Within vdW-DF2, a (1 1 0)-oriented surface of magnesium cyanamide (MgCN2) [I-42d] (9.5 Å thick) (remark: doubtful: the cells may differ in a second way, such as a distortion that only some of them made, so their differences needn't come from the stated change) is found to have an IP of 6.4 eV.
Within r2SCAN+D3(BJ)-ATM, Ca incorporated on the Nb sublattice in lithium niobite (LiNbO2) [P6_3/mmc] (1 out of 8) is found to have a net spin magnetic moment per cell of 2.938 μ_B and a maximum local spin moment of 0.425 μ_B.
Within r²SCAN, HfTi4N4 [I4/m] is found to have a cell volume per atom of 11 Å^3/atom.
Within PBEsol, ordered TiIn0.8Ga0.2 (1 1 0) [P4/mmm] (4.1 Å thick) is found to have a surface formation energy of 1.5 J m-2.
Within PBEsol, ordered Ba0.5Sr0.25Ca0.25 (1 1 0) [P4mm] (6.8 Å thick) (remark: doubtful) is found to have a density of states within about 0.2 eV of the Fermi energy of 1.487 states/eV per atom.
La2CdZnSbPO2 [I2_12_12_1] was studied in PBEsol, where its theoretical density equals 6.641 g/cm3, its average nearest-neighbour interatomic distance equals 2.512 Å, its unit-cell parameter a equals 5.889 Å, its b equals 5.913 Å, its c equals 18.39 Å and its average nearest-neighbor distance around Sb (CN = 4) equals 2.783 Å.
Within r2SCAN+SOC, Ta2WN3 (11-20) [P-6m2] (8.7 Å thick) (remark: doubtful: it includes the strain energy of another functional's geometry) is found to have a surface formation energy of 2.6 J m-2.
Within PBEsol, a neutral Pt vacancy (site 4 of 4) in Y3Pt8Cu [P1] (36-atom cell, from the pure elements) is found to have a formation energy E_f of 2.1 eV.
The (010) surface of CrAs2 [Cmc21] (11.3 Å film) was studied in rSCAN (remark: doubtful: it includes the strain energy of another functional's geometry), where its surface formation energy equals 0.9 J m-2.
Mn incorporated on the Ru sublattice in Ru3Pt [P6_3/mmc] (16.7% Mn substitution) was studied in r²SCAN, where its density of states within about 0.4 eV of the Fermi energy equals 0.914 states/eV per atom, its spin polarization near the Fermi level equals 16.64 %, its net spin magnetic moment per cell equals 1.825 μ_B and its maximum local spin moment equals 3.602 μ_B.
The (11-20) surface of SrHfB2C2 [P-3m1] (5.9 Å film) was studied in PET-MAD-S 1.6 (machine-learned potential), where its surface formation energy equals 1.1 J m-2.
Within PET-OMat-S (machine-learned potential), Cd5ZnS4Se2 [Pmm2] is found to have a cell volume per atom of 26 Å^3/atom.
A (100) film of TaNb2W2Mo (about 10 Å thick (on the ordered crystal's own axes)) was studied in PBEsol, where its unit-cell parameter a equals 4.554 Å, its b equals 13.52 Å, its average nearest-neighbour interatomic distance equals 2.659 Å and its out-of-plane distance between the outermost atoms equals 7.982 Å.
A neutral interstitial Xe atom in CaFeSbO5 [C2/c] (32-atom supercell) was studied in r²SCAN, where its maximum change in position of a host atom equals 1.339 Å.
Within PBEsol, Pb substituting for V (site 1 of 2) in Cs2NaVF6 [R-3m] (1 in 4) is found to have a calculated ε(lowest unoccupied) − ε(highest occupied) of 0.000 eV.
Within r2SCAN+D3(BJ), a neutral interstitial H atom in barium yttrium oxide (BaY2O4) [Cmcm] (vs. pure elements, 28 atoms/cell) is found to have a formation energy E_f of 2.5 eV.